First-principles data

Cu4ClI3 [Cm], at 2 GPa
functional: vdW-DF
average volume per atom: 28 Å³ per atom

tetragonal ordered CuCl0.8Br0.2 [I4/mmm, tetragonal]
functional: DFT-PBEsol
remark: doubtful: the gap is so narrow that the bands may be inverted
directionally averaged hole effective mass (harmonic mean): 0.643 m0

tetragonal HfGeO4 [P-4m2, tetragonal]
functional: SevenNet-l3i5 (machine-learned potential)
lowest ω_opt(Γ) (< 0 if imaginary): -76.15 1/cm

monoclinic ordered Ge0.2Si0.8 [Cm, monoclinic], (100) in-plane biaxial strain of +0.5%
functional: PBE0@PBE
computed minimum direct band gap: 2.142 eV

rhombohedral ScNbCS [R3m, rhombohedral]
functional: PET-OMat-S (machine-learned potential)
E_f: -1.1 eV/atom

Lu2YAlO6 [I4/m], on the lattice of Lu2ScAlO6
functional: DFT-PBEsol
average distance from each atom to its closest neighbor: 1.934 Å
average distance from the Y site to its 6 nearest neighbors: 2.099 Å

GeVCSn [R3m]
functional: rev-vdW-DF2
average volume per atom: 18 Å³ per atom

trigonal AlBNP [P3m1, trigonal], (0001) in-plane biaxial strain of -2%
functional: DFT-PBE
average volume per atom: 11 Å³ per atom

Ga5As2Sb3 [R3m], +2% biaxial strain in the (0001) plane
functional: SevenNet-l3i5+D3(BJ) (machine-learned potential)
energy difference ΔE with respect to the unstrained lattice: 6.289 meV per atom
half-trace of the in-plane stress tensor (compression negative): 1.881 GPa

tetragonal RbLiBa2Cl6 [P4/mmm, tetragonal], at a pressure of 3 GPa
functional: DFT-PBE
computed E_g: 3.8 eV

TiV2W3N6 [Imm2]
functional: DFT-r2SCAN
average volume per atom: 10 Å³ per atom

SrMn3O7 [Pmmn]
functional: PBE+U
unit-cell edge length a: 5.364 Å
cell parameter along the b axis: 10.72 Å
unit cell dimension c: 5.280 Å

PbSb2O6-type CaSb2O6
functional: DFT-PBE
directionally averaged hole effective mass (harmonic mean): 3.325 m0

Hf3Zr3N4O6 [Cm], +3% uniaxial strain along [010]
functional: DFT-r2SCAN
average volume per atom: 14 Å³ per atom

FeBi [Cmcm]
functional: rev-vdW-DF2
remark: not the ground state
DOS near E_F (about ±0.4 eV): 1.223 states/eV per atom
largest single-site spin moment (m_max): 2.130 μ_B

orthorhombic SrCaZr2O6 [Cmmm, orthorhombic]
functional: rigid-ion Morse (force field)
average volume per atom: 14 Å³ per atom